{"compound": "CaScAl6", "space_group": "P4/mmm", "system": "-1.5% biaxial strain in the (001) plane", "method": "PET-OMat-S (machine-learned potential)", "energy relative to the unstrained cell [meV/atom]": 4.071, "mean in-plane stress, positive in tension [GPa]": -2.449}
{"compound": "tetragonal CdPb6Te7", "space_group": "I4/mmm, no. 139", "method": "evGW0@r²SCAN", "calculated smallest direct gap [eV]": 1.275}